| crystal | symmetry | case | theory | remark | average electron effective mass [m_e] |
|---|---|---|---|---|---|
| Al1 H1 Rb1 Sb1 | R3m | - | DFT (r2SCAN) | - | 0.40 |
| ZrRhAs | F-43m | - | WC | - | 0.31 |
| RbK2Br3 | P-3m1 | - | DFT (r2SCAN) | - | 0.39 |
| Cl4 Cs2 I2 Sn1 | I4/mmm | - | SCAN+rVV10 | - | 0.49 |
| Br1 Cl5 K2 S1 | I4mm | - | MS0 | - | 0.52 |
| Ca1 F12 Sr1 Ti2 | R$\bar{3}$m | - | DFT (r2SCAN) | - | 5.33 |
| Cl1 S1 Sc1 | Pmmn | 2D form, thickness of 3 layers | HSE06+D3 | doubtful | 1.16 |
| H6 Ir1 Na1 Pb1 | F$\bar{4}$3m | - | DFT (r2SCAN) | - | 0.49 |
| Br2 Cd1 I2 Pb1 | C2/m | 2D form, 1L | HSE06+D3(BJ) | - | 0.70 |
| Cr1 Rb1 Se2 | P$\bar{3}$m1 | - | DFT (LDA) | - | 0.41 |
| As4 Ga2 Si1 Zn1 | I$\bar{4}$2m | - | DFT (LDA) | - | 0.05 |
| Al5 As2 P3 | C2 | - | DFT (LDA) | doubtful | 0.32 |
| Cs1 Li1 O4 Se1 | F$\bar{4}$3m | - | r2SCAN+D3(BJ)-ATM | - | 0.63 |
| Ag1 Cl2 F4 Fr1 Sn1 | C2 | - | DFT (r2SCAN) | - | 0.61 |
| As2 S1 Te2 | R$\bar{3}$m | 2D form, thickness of 3 layers | r2SCAN+D3(BJ) | - | 0.09 |
| Cl3 Li1 Zn1 | Cmc2$_1$ | 2D form, thickness of 3 layers | rVV10 | - | 0.44 |
| Ca1 Ge1 Mg1 | P4/nmm | - | HSE12s | - | 0.40 |
| K4 Pd2 Se1 Te3 | Cm | - | DFT (r2SCAN) | - | 0.56 |
| Ga1 S1 | C2/m | - | HSE06+D3(BJ) | - | 0.32 |
| W2S3Te | C2/m | sheet, 3 layers | r2SCAN+D3(BJ) | - | 0.54 |
| Mo2 S5 Se5 W3 | Cm | - | rVV10 | doubtful | 0.66 |
| Hf2 S5 Te1 Zr1 | P1 | - | rev-vdW-DF2 | doubtful | 0.54 |
| Cl4 H1 Na5 | I4/mmm | - | PBEsol+D3(BJ) | - | 0.41 |
| RbMgSb | P4/nmm | - | DFT (LDA) | - | 0.27 |